Crystal & Symmetry & System & Method & Remark & Enthalpy of formation [eV per atom] \\
\hline
GeSiO4 & F-43m & - & MACE-MPA-0 (machine-learned potential) & - & -2.3 \\
CdO & - & 2D form & DFT-PBE & - & -0.7 \\
Ba2HfPbO6 & P4/mmm & - & MACE-MPA-0 (machine-learned potential) & - & -2.7 \\
Ga3AsBi2 & P3m1 & - & revPBE & - & -0.1 \\
Zn3GaN & Pm-3m & - & AM05 & - & 0.3 \\
MnTa2W2Cr & C2/m & - & DFT-r2SCAN & doubtful & 0.0 \\
InAlPAs & R3m & - & DFT (LDA) & - & -0.3 \\
CdZn2S2Te & Imm2 & - & DFT-PBEsol & doubtful: it includes the strain energy of another functional's geometry & -0.6 \\
Ge5Si6C5 & Cm & - & DFT-r2SCAN & doubtful: it includes the strain energy of another functional's geometry & 0.5 \\
In3AlP4 & Pmmm & - & SCAN & doubtful: it includes the strain energy of another functional's geometry & 0.2 \\
CoZnTe2 & P3m1 & - & DFT-PBE & - & -0.1 \\
SnSi4C5 & Imm2 & - & PET-OMAD-S (machine-learned potential) & - & 0.0 \\
Pt2CoPdGe2Si2 & Pm & - & DFT-PBEsol & - & -0.6 \\
LiScBr4 & Cmmm & - & DFT-r2SCAN & doubtful: it includes the strain energy of another functional's geometry & -2.0 \\
TlSe-type TlInTe2 & - & - & DFT-r2SCAN & - & -0.5 \\
SrPb2Zr2Nb2O12 & R-3m & - & SevenNet-0+D3(BJ) (machine-learned potential) & - & -2.6 \\
Cu4OS & P-43m & - & DFT-PBEsol & - & -0.2 \\
NaBiO3 & R-3c & - & LAK & doubtful: it includes the strain energy of another functional's geometry & -1.3 \\
BaSrTi2O6 & Fm-3m & - & SevenNet-0 (machine-learned potential) & - & -3.1 \\
HfGeN2 & P4/mmm & - & DFT-PBE & - & -0.5 \\
VSeTe & P-3m1 & P-3m1 order with 25% unlike pairs & PBE+D3(BJ) & - & -0.5 \\
CrMnTe2 & P4/mmm & - & DFT-PBE & - & 0.0 \\
Mo2Re2S7Se & P3m1 & - & DFT-r2SCAN & doubtful: it includes the strain energy of another functional's geometry & -0.6 \\
Al4TiC4 & P-3m1 & - & DFT-PBE & - & -0.3 \\